crystal; space group; method; remark; ΔH_mix relative to SrGeO2 (Pmmn) and SrPbO2 (Pmmn) [meV/atom]
Sr2PbGeO4; Pmm2; LC-ωPBE; doubtful: it includes the strain energy of another functional's geometry; -0.997